DFT results

* GeSiC in I41md: r²SCAN a-axis lattice constant 3.397 Å, unit-cell edge length c 14.65 Å, ρ 4.427 g/cm³, mean nearest-neighbour distance 1.986 Å, shortest interatomic distance 1.956 Å
* GaMgPt2 in #194, neutral C at an interstitial site (C_i), 32-atom cell: r2SCAN+SOC DOS near EF (about ±0.4 eV) 0.325 states/eV per atom
* CuFePd2 in #123, neutral O at an interstitial site (O_i), 32-atom cell: GGA-PBEsol DOS near EF (about ±0.4 eV) 0.683 states/eV per atom, spin polarization near the Fermi level -41.15 %, net μ_spin per cell 28.04 μB, highest spin moment of any atom 2.984 μB
* CoNi4Pt2 in #2: HSE DOS near EF (about ±0.4 eV) 0.267 states/eV per atom, spin polarization near the Fermi level -9.51 %, highest spin moment of any atom 2.177 μB
* CaLa4Te5 in I4/mmm, neutral La-on-Te antisite (next to 4 Ca and 2 La), 50-atom cell, from the pure elements: GGA-PBEsol E_form 5.8 eV
* AsCuZn(110) in #216, 8.1 Å film: PET-OMAD-S (machine-learned potential) specific surface energy 0.9 J m⁻²
* AlPd6Ta in #123, In-on-Pd substitution (In_Pd) (next to 4 Al and 8 Pd), 1 in 24: rev-vdW-DF2 DOS near EF (about ±0.4 eV) 0.483 states/eV per atom
* CsCuF3(101) in #127, 8.4 Å film: r²SCAN CBM depth below vacuum 5.1 eV
* CaPSe3 in P21/c, (100) surface, 11.3 Å film: GGA-PBEsol CBM depth below vacuum 3.5 eV
* Pd6NiCu in P4/mmm, Fe substituting for Ni, 1 in 4: r2SCAN+rVV10 DOS near EF (about ±0.4 eV) 0.999 states/eV per atom, spin polarization near the Fermi level -35.43 %, net μ_spin per cell 12.75 μB, highest spin moment of any atom 3.589 μB
* Mo3S6Se2Ta in #187, As-on-S substitution (As_S) (site 3 of 3), 1 in 18: r2SCAN+SOC (remark: doubtful: it includes the strain energy of another functional's geometry) energy of substitution 1.8 eV
* NbPtGe in P-6m2, neutral Pt-on-Ge antisite, 36-atom cell: r²SCAN DOS near EF (about ±0.4 eV) 0.591 states/eV per atom